According to HISS, a K-for-Ga substitution (K_Ga) in β-Ga2O3 (Ga site type: 6 × O at mean 2.00 Å, spin polarization 1 μB at q = +1 and 0 μB at q = 0) (remark: the same atoms are lower as another defect; the host also self-traps holes; such barriers missed their lab check, and real ones can be far lower) has a Marcus barrier for hole capture in charge state 0 of 0.02 eV.

According to r2SCAN+rVV10, wurtzite AlN with 8.33% Mg and 8.33% Ti on the cation sublattice ((0001) layer under equibiaxial strain of -2%, one Al40Mg4Ti4N48 special quasi-random cell, domain-wall-free polarity inversion through the h-BN-like layered structure) has a mean anion–cation relative displacement of 1.229 Å and an effective charge of an anion over its travel of -2.94 e.

At the HSE06-D3(BJ)//r2SCAN+rVV10 level, the reaction O-H* + Sn(OMe)4 → O-Sn(OMe)3* + MeOH (first ligand exchange) on (101)-oriented alpha-cristobalite SiO2 with a silanol number of 4.9 OH/nm2 (all single silanols) (1.63 nm² supercell) shows a computed initial band gap E_g of the thin slab with its surface states of 7.75 eV, an E_HOMO − E_vac of the slab before the reaction step of -9.20 eV, a vacuum-referenced LUMO level of the slab prior to the reaction of -1.44 eV, a computed E_LUMO − E_HOMO of the thin slab in the TS configuration (surface states counted) of 5.45 eV, a computed thin-slab band gap including surface states after the reaction and removal of any gaseous product of 5.24 eV and a slab HOMO energy vs. vacuum after reaction (any gas-phase product removed) of -7.74 eV.

At the HISS level, an N vacancy with added 2 F near the interface of Si3N4 on the polar faces of GaN (1.2 Å into the amorphous Si3N4 from interface 1, the Ga face, (0001), of GaN against Si3N4) (remark: one site in one model; not checked against measurements) shows a reaction energy ΔE of passivation by atom exchange with F2 molecules, for a Fermi level in the middle of the GaN band gap (ΔE < 0 if exothermic) of -9.26 eV and a passivation reaction energy (negative if exothermic) from 2 HF, releasing H2 (Fermi level at mid-gap of GaN) of -3.18 eV.

According to rev-vdW-DF2, the surface reaction CH2CHCHCH* + O* ⟶ CH2CHCCH* + OH* on the Rh(100) slab (remark: this method missed its lab check) has an activation barrier with respect to the separately adsorbed reactants of 1.26 eV.

According to G0W0@ωB97X-D3(BJ)//ωB97X-D3(BJ), gaseous Mo(EtCp)H2 (name: (ethylcyclopentadienyl)dihydridomolybdenum) (remark: not checked against measurements) has an IE of occupied level 1, numbered from the top with degenerate levels merged of 7.7 eV, an IE of occupied level 2, numbered from the top with degenerate levels merged of 8.0 eV, an IE of occupied level 3, numbered from the top with degenerate levels merged of 8.5 eV, an IE of occupied level 4, numbered from the top with degenerate levels merged of 9.0 eV, an IE of occupied level 5, numbered from the top with degenerate levels merged of 9.4 eV and an IE of occupied level 6, numbered from the top with degenerate levels merged of 9.4 eV.

According to HSE06 on r2SCAN geometries, Zn2SnO4 (P4122) with Ta on 12.5% of the Sn sites (1.5×10²¹ cm⁻³) (periodic array of neutral dopants, at the undoped r2SCAN lattice, no spin-orbit coupling) (remark: not checked against measurements) has a doping-induced shift of the lowest sublevel of the split valence band edge of -0.187 eV, a lowest-sublevel spectral weight of the split valence band edge E_v of 11 %, an energy shift upon doping of the second-lowest component of the split valence band maximum of -0.065 eV, a weight of the second-lowest split VBM level in the spectral function of 58 %, a ΔE on doping of the third-lowest level into which the VB edge splits of 0.027 eV and a SW of the third-lowest valence-band-edge sublevel of 21 %.

At the r²SCAN level, a Ga atom (bonded to 4 O; 3.70 Å from the defect) at an O vacancy with one H 2.7 Å away (charge -1; as H on metal; the missing O was bonded to 2 In and 1 Zn; the metals nearest to the vacant site are Zn at 1.7 Å, In at 1.7 Å, In at 2.3 Å, Zn at 3.2 Å and In at 3.3 Å) in InGaZnO4 (amorphous, low density, 5.53 g/cm³) (remark: not checked against measurements; a learned potential made the glass; metals trap two of the electrons, and in HSE06 such forms are almost never as stable as charge +1; without the cell's charged background, about 0.2 eV higher per unit of positive charge; with the core hole its sign may differ) shows a ΔE_B(Ga 1s, initial state) with respect to the pristine-film Ga average of 0.33 eV and a defect-induced initial-state shift in the Ga 1s binding energy of the same atom of -0.18 eV.

At the harmonic transition-state theory on RPBE//rev-vdW-DF2 level, the reaction Mo(NH2)I4* → Mo(NH)I4* + H* on Mo/N-terminated β-Mo2N(001) (remark: close to its periodic image, so may depend on the cell's size) shows a log10 of the forward rate coefficient in s⁻¹ at 200 °C of 1.3, a log10 of the forward rate coefficient in s⁻¹ at 300 °C of 3.5 and a log10 of the forward rate coefficient in s⁻¹ at 400 °C of 5.0.

At the r2SCAN+rVV10//rev-vdW-DF2 level, the elementary step Al(CH3)2ClF* → Al(CH3)2Cl* + F* on D0₂₃-type ZrAl3(110) with Al termination (remark: the same calculation in rev-vdW-DF2 missed its lab check) shows an activation energy (E_a) relative to the adsorbed reactant state of 1.05 eV.

At the r²SCAN level, a Zn atom (bonded to 4 O; 3.33 Å from the defect) at interstitial H (charge +1; as a hydroxyl; nearest metals Ga at 2.4 Å, Zn at 2.6 Å, In at 3.0 Å, Ga at 3.1 Å and Zn at 3.3 Å) in non-crystalline In–Ga–Zn oxide with [In]:[Ga]:[Zn] = 1:3:2 (remark: such values missed their lab check; a learned potential made the glass) shows a nuclear quadrupole coupling constant C_Q of ⁶⁷Zn of 32.2 MHz and an EFG asymmetry parameter η of 0.46.

At the PBE0-D3(BJ) on r2SCAN+rVV10 geometries level, one triplet O2 molecule in amorphous Nb2O5 (remark: not checked against measurements; a learned potential made the glass; the search can miss sites where the gas takes an electron or reacts; in some cells what the saddle joins is unconfirmed, or the top is approximate, as no saddle converged, or a lower path may be missing, or counted from a lower form of the glass) shows an activation energy for diffusion, from the most stable site to the top of the easiest path through the glass (median of 5 cells) of 1.82 eV.

At the r²SCAN level, an O atom (bonded to 3 In; 3.95 Å from the defect) at an O vacancy (charge 0; the missing O was bonded to 2 In and 1 Ga; nearest metals Ga at 1.6 Å, In at 2.0 Å, In at 2.6 Å, In at 3.1 Å and In at 3.4 Å) in amorphous In-Ga oxide (In:Ga = 2:1) (remark: such values missed their lab check; a learned potential made the glass) shows a ¹⁷O quadrupole coupling constant (C_Q) of 5.59 MHz and an EFG asymmetry parameter η of 0.34.

At the r2SCAN-D4/SMD//B3LYP-D4 level, the breaking of the Si-O bond in a cluster model of SiO2, Si(OSiH3)(OH)2-OSiH3, on reaction with H3PO4 in the aqueous phase (no added explicit water, 1 mol L⁻¹ etchant, associative reaction path) (remark: this method missed its lab check; in ωB97M-V/SMD it lies below a neighboring minimum, so is no barrier from that side) shows a free energy of the second transition state (Si–O bond breaking) relative to the isolated reactants at 25 °C of 61.3 kJ/mol.

According to ωB97M-V/SMD//B3LYP-D4, aqueous Ge-O scission with H2O2 as the etching species (no O-O cleavage, Ge(OH)-OGeOH cluster for GeO) (associative attack at 1 molar etchant, with 3 more water molecules included explicitly) (remark: this method missed its lab check; no saddle was found, so a constrained structure stands in for it) has an activation free energy from the separated reactants to the first transition state (Ge–O bond formation) at 25 °C of 31.2 kJ/mol and a Gibbs energy of the third transition state relative to the separated reactants (Ge-O forms and Ge-O breaks, 25 °C) of 30.9 kJ/mol.

At the HISS level, an O vacancy with added H near the interface of amorphous La2O3 on amorphous SiO2 (6.1 Å into the amorphous La2O3 from interface 1) (remark: one site in one model; a metastable level in HSE06; the passivant doesn't stay bonded at the defect; includes a wider rearrangement of the stack; its depth differs with its charge; the same calculation in HSE06 missed its lab check) shows a +2/+1 CTL referenced to the VBM of amorphous La2O3 of 2.96 eV.

According to HSE06-D3(BJ)//r2SCAN+rVV10, the etch step (*Ge)(*GeH)2Ge• + PF5(g) → (*Ge)(*GeH)2GeF + PF4(g) (the dangling bond taking F from PF5) on Ge(110), with one H on each top Ge atom (1.36 nm² cell) (remark: not checked against measurements; a state is metallic, and so sensitive to the k-mesh; its electronic state is in doubt) has a reactant adsorption energy (negative if bound) of -0.05 eV.

According to r2SCAN+rVV10, Re_3 cluster on the clean Ta-terminated θ-TaN(0001) surface (most favorable adsorption geometry found, cluster unreacted with the surface) (remark: this method missed its lab check; the program warned about an electronic state; the slab's magnetism may be an artefact) has an E_b = [n E_adatom/slab − E_cluster/slab − (n − 1) E_slab]/n of 0.06 eV, an adatom detachment energy (one atom, final state an isolated adatom) of 0.26 eV, an E/atom above the bulk metal of 0.96 eV and a binding energy per atom relative to free atoms (positive = bound) of 7.00 eV.

According to rev-vdW-DF2, an isolated Ag adatom on the bare RuO2(110) surface (remark: the same calculation in r2SCAN+rVV10 missed its lab check on barriers; a lower route may have been missed) has a lowest-barrier direction's hop activation energy of 0.232 eV.

According to r²SCAN, an In atom (bonded to 6 O; 3.68 Å from the defect) at an O vacancy (charge 0; the missing O was bonded to 3 In; nearest metals In at 1.6 Å, In at 2.0 Å, In at 2.4 Å, Zn at 3.1 Å and In at 3.5 Å) in amorphous In-Zn-O with In:Zn = 2:1 (remark: such values missed their lab check, which had only other elements; a learned potential made the glass) has a ¹¹⁵In quadrupolar coupling constant C_Q of -93 MHz and an EFG asymmetry parameter η of 0.41.

According to LAK on r2SCAN geometries, an O atom (bonded to 2 Ga and 1 Zn; 2.34 Å from the defect) at interstitial H (charge +1; as a hydroxyl; nearest metals Zn at 2.4 Å, Ga at 2.4 Å, Ga at 2.6 Å, Zn at 2.6 Å and Ga at 2.8 Å) in amorphous Ga-Zn-O with Ga:Zn = 2:1 (remark: such values missed their lab check; a learned potential made the glass; includes a lasting rearrangement of the glass) has a ¹⁷O quadrupole coupling constant (C_Q) of 5.66 MHz.

At the r2SCAN with semicore states level, an In atom (bonded to 6 O at 2.11 to 2.29 Å) in non-crystalline In–Ga–Zn oxide with [In]:[Ga]:[Zn] = 2:1:1 (non-defective cell, melt-quench realization 8) (remark: such values missed their lab check, which had only other elements; a learned potential made the glass) shows a ¹¹⁵In quadrupolar coupling constant C_Q of 269 MHz.

At the optB88-vdW//rev-vdW-DF2 level, the reaction Al(dmap)* → Al* + dmap* on Al/Cu-terminated θ-CuAl2(101) (dmap: 1-dimethylamino-2-propoxide) (remark: the same calculation in rev-vdW-DF2 missed its lab check; the saddle has no imaginary mode on a rigid slab) shows an activation energy (E_a) relative to the adsorbed reactant state of 1.04 eV.

At the ωB97M-V/C-PCM//B3LYP-D4 level, the aqueous cleavage of the Si-H bond of SiH(NH2)2-H (a cluster model of hydrogen-rich nitride or polysilazane) by HF2⁻ (3 further explicit waters, etchant at 1 mol/L, associative path) (remark: this method missed its lab check) shows a ΔG(separated reactants → reactant complex) at 25 °C of 41.7 kJ/mol, an activation free energy from the separated reactants to the first transition state (Si–F bond formation) at 25 °C of 51.2 kJ/mol, a Gibbs free energy of the first intermediate (adduct) relative to the separated reactants at 25 °C of -15.2 kJ/mol, a Gibbs free energy of TS2 (Si–O bond formation and 2 H transfers) relative to the separated reactants at 25 °C of 42.6 kJ/mol, a ΔG(IM2) relative to isolated reactants (adduct, T = 25 °C) of -36.3 kJ/mol and a G(TS3, Si-H breaking) − ΣG(isolated reactants) at 25 °C of 53.4 kJ/mol.

According to LAK on r2SCAN geometries, an O atom (bonded to 1 In and 3 Zn; 3.35 Å from the defect) at an O vacancy (charge +2; the missing O was bonded to 4 Zn; nearest metals Zn at 2.2 Å, Zn at 2.4 Å, Zn at 2.5 Å, Zn at 2.8 Å and Zn at 3.5 Å) in amorphous In-Zn oxide (In:Zn = 1:3) (remark: such values missed their lab check; a learned potential made the glass) has a ¹⁷O quadrupole coupling constant (C_Q) of 1.84 MHz.

According to optB88-vdW//rev-vdW-DF2, the decomposition of surface-bound H2O to surface-bound OH and H on Ru(10-15) with 5.9 coadsorbed C2H5 per nm² (surface cell area 1.35 nm²) (remark: not checked against measurements; the layer rearranges into a lower form than its reference; the layer has a lower arrangement that the search missed; the search may have missed a lower arrangement of the layer) has an energy change of the surface reaction, each species adsorbed on its own of -0.66 eV.

According to PBEsol on HSE06 geometries, the Ga vacancy adjacent to a Si-for-Ga substitution (V_Ga–Si_Ga) in zinc-blende GaAs in F-43m (charge -1, spin 1/2, about C1 symmetry, nucleus: As with 4 Ga at 2.46 to 2.50 Å, 4.08 Å from the atom with the most spin) has a ⁷⁵As nuclear quadrupole coupling constant of 13.5 MHz and a N↑ − N↓ in the atom's Voronoi cell of 0.041 electrons.

According to rev-vdW-DF2//r2SCAN+rVV10, the reaction O-H* + O-ZrBr3* → (O)2ZrBr2* + HBr (later ligand exchange; following O-H* + ZrBr4 → O-ZrBr3* + HBr; the grafted Zr is bonded to two O and one OH of the surface) on m-ZrO2(-111) surface hydroxylated with 4.5 bridge-bonded OH per nm² (1.33 nm² surface cell) (remark: not checked against measurements; may be largely strain; the initial surface has a lower form) has a ΔE_rxn (separated products) of 1.71 eV and a reaction energy with products still adsorbed of 1.23 eV.

According to TASK, a near-interface carbon interstitial in SiO2/4H-SiC(11-20) (interface 2, 4.6 Å inside the a-SiO2, the +2 charge state binding to 1 O and 1 Si, the -2 state to 1 O and 2 Si) (remark: one site in one model; a metastable level in HSE06; includes a wider rearrangement of the stack; the same calculation in HSE06 missed its lab check) has a (+1/0) charge transition level above the VBM of 4H-SiC of 0.14 eV.

According to HSE, oxygen vacancy in amorphous In–Ga–Zn–O (In:Ga:Zn = 3:1:1) (remark: a learned potential made the glass; not checked against measurements) has a σ(E_m) for long-range migration from the deepest site, over samples, q = +2 of 0.29 eV.

At the r²SCAN level, Ag hopping between interstitial positions in rutile SnO2 (path: the lowest for long-range travel along one line, charge +2) (remark: the supercell may bias an open shell's anisotropy; not checked against measurements) shows a lowest principal value of the elastic dipole difference, saddle point minus orientation-averaged ground state (positive = expansive) of -1.7 eV, a second-largest eigenvalue of the migration dipole tensor P_sad − ⟨P_gs⟩, ground state averaged over its orientations, positive sign for dilation of -0.4 eV and a largest principal value of the saddle-point elastic dipole tensor relative to the orientationally averaged ground-state dipole tensor (positive for lattice expansion) of -0.4 eV.

At the HSE level, a vacancy on the Si site with added H near the Si3N4/Si(001) interface (3.8 Å from interface 1 on the Si side) (remark: one site in one model) shows a total spin magnetization in charge state -2 of 1 μB, a d(H–Si), shortest bond of the H atom, q = -2 of 1.481 Å, a q_IAO(H), charge state -2 of -0.07 e and a Hirshfeld spin on the main spin-bearing atom, Si, q = -2 of 0.25 μB.